First-principles data

formula, space group, system, functional, remark, result
InGaZnO4, P2/m, "defect pair of antisite Zn on the Ga sublattice and a H interstitial, cations ordered, energetically most favourable configuration at each charge", DD-r2SCAN, the supercell may bias an open shell's anisotropy; not checked against measurements, "lowest principal value of the elastic dipole (positive if it expands the crystal) (charge +1, Fermi level at the valence band top) 7.5 eV; middle principal value of the elastic dipole (positive if it expands the crystal) (charge +1, Fermi level at the valence band top) 8.6 eV; highest principal value of the elastic dipole (positive if it expands the crystal) (charge +1, Fermi level at the valence band top) 15.3 eV"
diamond cubic Si, -, "defect pair of Ga on a lattice site and a C interstitial, most favourable atomic arrangement for each defect charge", r2SCAN meta-GGA, -, "lowest principal value of the elastic dipole (positive if it expands the crystal) (charge -1, Fermi level at the valence band top) -6.1 eV; middle principal value of the elastic dipole (positive if it expands the crystal) (charge -1, Fermi level at the valence band top) 6.3 eV; highest principal value of the elastic dipole (positive if it expands the crystal) (charge -1, Fermi level at the valence band top) 17.4 eV"
low quartz (SiO2), -, "O vacancy defect, most favourable atomic arrangement for each defect charge", DD-r2SCAN, not checked against measurements, lowest principal value of the elastic dipole (positive if it expands the crystal) (charge 0) -9.5 eV; middle principal value of the elastic dipole (positive if it expands the crystal) (charge 0) 0.4 eV; highest principal value of the elastic dipole (positive if it expands the crystal) (charge 0) 2.3 eV
beta-Ga2O3, -, "defect pair of N incorporated on the O sublattice and an O vacancy defect, most favourable atomic arrangement for each defect charge", DD-r2SCAN, not checked against measurements, "lowest principal value of the elastic dipole (positive if it expands the crystal) (charge -1, Fermi level at the valence band top) -6.4 eV; middle principal value of the elastic dipole (positive if it expands the crystal) (charge -1, Fermi level at the valence band top) 1.4 eV; highest principal value of the elastic dipole (positive if it expands the crystal) (charge -1, Fermi level at the valence band top) 5.7 eV"
wurtzite AlN, P63mc, "defect pair of B incorporated on the Al sublattice and B incorporated on the Al sublattice, most favourable atomic arrangement for each defect charge", HSE06 hybrid DFT, the pair may not be bound; not checked against measurements, lowest principal value of the elastic dipole (positive if it expands the crystal) (charge 0) -28.3 eV; middle principal value of the elastic dipole (positive if it expands the crystal) (charge 0) -27.7 eV; highest principal value of the elastic dipole (positive if it expands the crystal) (charge 0) -25.5 eV
4H-SiC, -, "defect pair of B incorporated on the C sublattice and a H interstitial, most favourable atomic arrangement for each defect charge", r2SCAN meta-GGA, not checked against measurements, lowest principal value of the elastic dipole (positive if it expands the crystal) (charge 0) 5.7 eV; middle principal value of the elastic dipole (positive if it expands the crystal) (charge 0) 10.2 eV; highest principal value of the elastic dipole (positive if it expands the crystal) (charge 0) 11.1 eV
Si2N2O, Cmc21, "O on N's site next to a vacancy of Si, in its lowest form at each charge", HSE06 hybrid DFT, not checked against measurements, "lowest principal value of the elastic dipole (positive if it expands the crystal) (charge +1, Fermi level at the valence band top) -17.8 eV; middle principal value of the elastic dipole (positive if it expands the crystal) (charge +1, Fermi level at the valence band top) -13.6 eV; highest principal value of the elastic dipole (positive if it expands the crystal) (charge +1, Fermi level at the valence band top) 2.7 eV"
wurtzite ZnO, P63mc, "interstitial C, in the lowest form on its migration path", HSE06 hybrid DFT, a rival form or path lies close; not checked against measurements, "lowest principal value of the elastic dipole (positive if it expands the crystal) (charge +2, Fermi level at the valence band top) 14.9 eV; middle principal value of the elastic dipole (positive if it expands the crystal) (charge +2, Fermi level at the valence band top) 20.4 eV; highest principal value of the elastic dipole (positive if it expands the crystal) (charge +2, Fermi level at the valence band top) 28.7 eV"
HfZrO4, Pc, "defect pair of a Hf vacancy defect and a H interstitial, ordered alloy, lowest-energy configuration for each charge state", HSE06 hybrid DFT, not checked against measurements, "lowest principal value of the elastic dipole (positive if it expands the crystal) (charge -1, Fermi level at the valence band top) -2.1 eV; middle principal value of the elastic dipole (positive if it expands the crystal) (charge -1, Fermi level at the valence band top) 7.8 eV; highest principal value of the elastic dipole (positive if it expands the crystal) (charge -1, Fermi level at the valence band top) 14.6 eV"
rhombohedral LaAlO3, -, "Na interstitial, in the lowest-energy configuration along its migration path", DFT (PBEsol), "rough, as the host's stress is far from linear; not checked against measurements", "lowest principal value of the elastic dipole (positive if it expands the crystal) (charge +1, Fermi level at the valence band top) 12.4 eV; middle principal value of the elastic dipole (positive if it expands the crystal) (charge +1, Fermi level at the valence band top) 18.0 eV; highest principal value of the elastic dipole (positive if it expands the crystal) (charge +1, Fermi level at the valence band top) 28.7 eV"
cubic diamond (C), -, "B–vacancy pair, most favourable atomic arrangement for each defect charge", DD-r2SCAN, -, "lowest principal value of the elastic dipole (positive if it expands the crystal) (charge +1, Fermi level at the valence band top) 0.4 eV; middle principal value of the elastic dipole (positive if it expands the crystal) (charge +1, Fermi level at the valence band top) 6.7 eV; highest principal value of the elastic dipole (positive if it expands the crystal) (charge +1, Fermi level at the valence band top) 6.7 eV"
sapphire (Al2O3), -, "Ag interstitial, in the lowest-energy configuration along its migration path", DFT (PBEsol), a rival form or path lies close; the supercell may bias an open shell's anisotropy; not checked against measurements, "lowest principal value of the elastic dipole (positive if it expands the crystal) (charge +2, Fermi level at the valence band top) 18.6 eV; middle principal value of the elastic dipole (positive if it expands the crystal) (charge +2, Fermi level at the valence band top) 25.6 eV; highest principal value of the elastic dipole (positive if it expands the crystal) (charge +2, Fermi level at the valence band top) 51.0 eV"
baddeleyite-type HfO2, -, "defect pair of Si incorporated on the Hf sublattice and a Cu interstitial, most favourable atomic arrangement for each defect charge", HSE06 hybrid DFT, the supercell may bias an open shell's anisotropy; not checked against measurements, "lowest principal value of the elastic dipole (positive if it expands the crystal) (charge +2, Fermi level at the valence band top) -13.3 eV; middle principal value of the elastic dipole (positive if it expands the crystal) (charge +2, Fermi level at the valence band top) 3.2 eV; highest principal value of the elastic dipole (positive if it expands the crystal) (charge +2, Fermi level at the valence band top) 10.4 eV"
wurtzite GaN, P63mc, "Ge on N's site, in its lowest form at each charge", r2SCAN meta-GGA, not checked against measurements, "lowest principal value of the elastic dipole (positive if it expands the crystal) (charge -1, Fermi level at the valence band top) 22.4 eV; middle principal value of the elastic dipole (positive if it expands the crystal) (charge -1, Fermi level at the valence band top) 22.4 eV; highest principal value of the elastic dipole (positive if it expands the crystal) (charge -1, Fermi level at the valence band top) 26.4 eV"
β-Si3N4, -, "nitrogen–silicon divacancy, most favourable atomic arrangement for each defect charge", r2SCAN meta-GGA, not checked against measurements, "lowest principal value of the elastic dipole (positive if it expands the crystal) (charge -3, Fermi level at the valence band top) -11.3 eV; middle principal value of the elastic dipole (positive if it expands the crystal) (charge -3, Fermi level at the valence band top) 0.8 eV; highest principal value of the elastic dipole (positive if it expands the crystal) (charge -3, Fermi level at the valence band top) 6.7 eV"
BN, F-43m, "defect pair of a N vacancy defect and a H interstitial, most favourable atomic arrangement for each defect charge", r2SCAN meta-GGA, not checked against measurements, lowest principal value of the elastic dipole (positive if it expands the crystal) (charge 0) -6.4 eV; middle principal value of the elastic dipole (positive if it expands the crystal) (charge 0) -6.4 eV; highest principal value of the elastic dipole (positive if it expands the crystal) (charge 0) 24.2 eV